Simulation summary

We ran r2SCAN on CeTi$_2$O$_6$ in P-31m, #162 and found that its magnetic moment is 0.0 μB per atom.